Simulation summary

Ti<sub>2</sub>ScZn<sub>6</sub>O<sub>4</sub>N<sub>5</sub> (Cmc2<sub>1</sub>) by DFT-HSE06 → computed E<sub>g</sub> (direct) 3.79 eV, density 5.03 g/cm3, E<sub>hull</sub> (compound itself excluded from the hull) 49 meV/atom